| Compound | Case | Method | Remark | E_seg relative to a substitutional site in bulk Mo (negative if bound) [eV] |
|---|---|---|---|---|
| Si at the Σ9 (114)[1-10] symmetric tilt grain boundary in bcc Mo | substituting on the most compressed Mo site, one solute atom per 0.84 nm² | DFT-r2SCAN | this method missed its lab check | -1.32 |